{"formula": "PbAl2ZrO6", "sg": "Imm2", "xc": "PBE", "hole effective mass mh* harmonically averaged over directions [m_0]": 1.273}
{"formula": "SnZnS2", "sg": "P4/mmm", "xc": "PBEsol", "atomic volume [Å3/atom]": 18.3}